DFT results

The (001) surface of K2UO4 [I4/mmm] (6.6 Å film) was studied in DFT (PBEsol), where its ionization potential equals 3.93 eV.